{"formula": "clean Mo(110) surface", "case": "Mo(C6H6)2 adsorbed on a full inhibitor layer of butanethiol (bound by BuSH → C4H9S* + ½ H2; 5.9 per nm²), less one molecule per cell,, supercell area of 1.54 nm²", "xc": "transition-state theory on optB88-vdW//r²SCAN+rVV10", "remark": "not checked against measurements; a structure isn't fully relaxed; with estimated vibrations", "Arrhenius parameter E_a of molecular desorption at 250 °C [eV]": 0.64, "log10(k_des/s⁻¹) for molecular desorption at 150 °C": 8.8, "log10(k_des/s⁻¹) for molecular desorption at 250 °C": 10.3, "log10(k_des/s⁻¹) for molecular desorption at 350 °C": 11.2}
{"formula": "reaction IrCp(CO)2(g) + 10 HCOOH(g) → Ir(s) + 17 CO(g) + 15/2 H2(g) + 5 H2O(g)", "xc": "r²SCAN+rVV10//rev-vdW-DF2", "remark": "this method missed its lab check, putting depositions too far uphill", "ZPE-uncorrected reaction energy (electronic energies only) [eV]": 18.04, "free energy of reaction, ΔG_r, at 200 °C and a partial pressure of 1 bar for each gas [eV]": 3.03, "free energy of reaction, ΔG_r, at 300 °C and a partial pressure of 1 bar for each gas [eV]": 0.42, "free energy of reaction, ΔG_r, at 400 °C and a partial pressure of 1 bar for each gas [eV]": -2.20}
{"formula": "hydroxylated anatase TiO2(001) with 4.7 terminal OH/nm²", "case": "reaction O-TiCl3* + H2O → O-TiCl2(OH)* + HCl (co-reactant's ligand exchange; following O-H* + TiCl4 → O-TiCl3* + HCl; the grafted Ti is bonded to one O and one OH of the surface), surface supercell of 1.28 nm²", "xc": "RPBE//r²SCAN+rVV10", "remark": "not checked against measurements", "E_ads of the unreacted molecule (negative = bound) [eV]": -0.30}
{"formula": "Ge", "sg": "P63/mmc", "case": "In on Ge's site at the I3 (T2) stacking fault on (0001), charge -1, relative to its site in the bulk", "xc": "r²SCAN (VASP)", "remark": "not checked against measurements", "site energy at 1.2 Å from the fault center (hexagonal stacking) [eV]": 0.004, "E_site at d = 2.1 Å from the fault center (cubic layer) [eV]": 0.029, "E_site at d = 4.5 Å from the fault center (cubic layer) [eV]": 0.031, "site energy at 5.3 Å from the fault center (hexagonal stacking) [eV]": 0.006, "site energy at 11.1 Å from the fault center (hexagonal stacking) [eV]": -0.003}
{"formula": "w-Al0.75Sc0.25N:Y with Y at 4.17% of cation sites", "case": "zero pressure, one Al34Sc12Y2N48 SQS", "xc": "r2SCAN", "remark": "the same calculation in r2SCAN+rVV10 missed its lab check", "square of the thickness-mode electromechanical coupling factor k_t [%]": 14.9}
{"formula": "subsurface interstitial N under the Si-terminated TaSi2(10-12) surface", "case": "1.0 N atoms/nm², most stable site up to 2.15 Å deep", "xc": "rev-vdW-DF2", "remark": "this method missed its lab check on pure metals", "nitrogen absorption energy (gas reference: NH3 minus 3/2 H2, negative for exothermic uptake) [eV]": 1.12, "energy with respect to surface-adsorbed N [eV]": 1.68}
{"formula": "Si(001)-(2×1):H at an in-plane strain of −1.5%", "case": "reaction C (second layer) + Si (top layer) → C (top layer) + Si (second layer) (direct exchange between the top two layers; the two bonded atoms swap places directly, with no adatom or vacancy to help), surface supercell of 2.29 nm²", "xc": "transition-state theory on RPBE//r²SCAN+rVV10", "remark": "not checked against measurements; a spin crossing wasn't calculated; a structure isn't fully relaxed; its electronic state is in doubt", "log10 k (k in s⁻¹) at 400 °C": -8.4, "log10 k (k in s⁻¹) at 600 °C": -3.3, "log10 k (k in s⁻¹) at 800 °C": -0.1, "log10 k (k in s⁻¹) at 1000 °C": 2.0}
{"formula": "AlGeY", "sg": "Cmcm", "case": "crystal structure from r2SCAN, cell edges a, c, b in order of increasing length", "xc": "LAK + Boltzmann transport with a constant relaxation time", "remark": "the same calculation in r2SCAN missed its lab check on Hall coefficients for a constant mean free path; a component's sign depends on the scattering that is assumed; so anisotropic that a polycrystal's value can lie far from the mean", "normal Hall coefficient at 295 K (low field along a, negative for n-type conduction) [×10⁻¹⁰ m³/C]": -0.753, "ordinary Hall coefficient for B ∥ b and ω_cτ ≪ 1 at 295 K (R_H < 0 for electrons) [×10⁻¹⁰ m³/C]": -3.67, "weak-field ordinary Hall constant at 295 K for a c-axis field (positive if hole-like) [×10⁻¹⁰ m³/C]": 7.88, "direction-averaged initial slope dρ_H/dB of the ordinary Hall resistivity at 295 K (negative if electron-like) [×10⁻¹⁰ m³/C]": 1.15}
{"formula": "gas-phase reaction Hf(OiPr)4 + H2S → Hf(OiPr)3(SH) + iPrOH", "xc": "transition-state theory on PBE0-D3(BJ)", "remark": "not checked against measurements; the saddle lies below the separated products; the barrier from the reactants' complex may be much higher", "lg(k′/s⁻¹) at 200 °C and 100 Pa coreactant partial pressure, pseudo-first-order": 0.8, "lg(k′/s⁻¹) at 300 °C and 100 Pa coreactant partial pressure, pseudo-first-order": 0.8, "lg(k′/s⁻¹) at 400 °C and 100 Pa coreactant partial pressure, pseudo-first-order": 0.9}
{"formula": "AsGa", "case": "P incorporated on the Ga sublattice", "xc": "r²SCAN with HSE06 band edges", "remark": "unreliable, as a larger cell changes the relaxation energy greatly", "mean energy of the phonons coupled to electron capture by a center of charge +2 [meV]": 23}
{"formula": "GaN", "case": "H–F complex (H_i–F_i), charge +1, spin 1/2, about C1 symmetry, nucleus: Ga with 4 N at 1.89 to 1.94 Å, 1.89 Å from the atom with the most spin", "xc": "DD-PBE0 on HSE06 geometries", "remark": "a lower, rearranged state exists; the isotropic part lacks core polarization", "Fermi contact term for ⁶⁹Ga [MHz]": -83.5, "Ga-69 dipolar hyperfine constant A_dip (A∥ = A_iso + 2A_dip) [MHz]": -2.11}
{"formula": "Cu vacancy on the Al/Cu-terminated (20-1) surface of C2/m CuAl", "case": "reconstructed within the 1×1 surface cell to the lowest energy found, bulk cell angle β = 125°", "xc": "RPBE", "remark": "the same calculation in r2SCAN missed its lab check on pure metals' adatoms; this form of the face wouldn't be stable in equilibrium", "diffusion barrier E_m along [0-10] [eV]": 0.65}